1. amorphous SiO2 with 4.1 OH/nm², reaction O-H* + Ru(dmbd)(CO)3 → O-Ru(CO)3(dmbd·H)* (Ru(dmbd)(CO)3 = tricarbonyl(2,3-dimethylbutadiene)ruthenium) at a full inhibitor layer of acetic acid (bound by AcOH + OH* → C2H3O2* + H2O; 3.4 per nm²), less one molecule per cell,, A = 1.45 nm², P = 10 Pa: transition-state theory on rev-vdW-DF2//r²SCAN+rVV10 (remark: not checked against measurements; one patch of a glass that a learned potential made; the slab has a lower form; with estimated vibrations) Arrhenius activation energy Ea with the adsorbed state as initial state, T = 250 °C 1.25 eV, common logarithm of the forward reaction rate coefficient (per second, from the adsorbed state) at 250 °C 0.6, log kb (base 10, backward reaction, s⁻¹) at 250 °C 3.9, log10 of the gross forward rate per site in s⁻¹ at 250 °C, not corrected for the reverse reaction -8.5